vacuum-separated HfO2 (111) slab containing 5 cation planes and constructed from the non-centrosymmetric orthorhombic structure (space group Pca2_1), P ∥ c, 1 H2O(ads) per face and 1 H⁺ transferred (+ face → − face) per 45 Å² cell / r²SCAN+rVV10 (remark: not checked against measurements) / polar displacement in the middle of the film as a fraction of the bulk value, along the bulk displacement direction 102 % / magnitude of the in-plane relative cation–anion displacement in the middle of the slab 0.233 Å / out-of-plane cation displacement relative to the anions at the slab centre (towards the positive face) 0.180 Å